Simulation summary

InGaZnO₄, O knock-on, layered, Ga/Zn-ordered, axes b < a < c, PKA bonded to 1 Ga and 3 In, 182-atom supercell, 0 K, recoil ~3° off [001], 56° from the closest bond direction, impact parameter 1.7 Å to the O atom 4.5 Å ahead; r2SCAN molecular dynamics (remark: this method missed its lab check in oxides; may be off, as a trajectory didn't conserve energy well; from the kinematics of one head-on collision with a free atom); threshold Xe ion energy for any lasting displacement damage 38.7 eV; knock-on threshold E_th (incident electron energy, any stable defect) 99.7 keV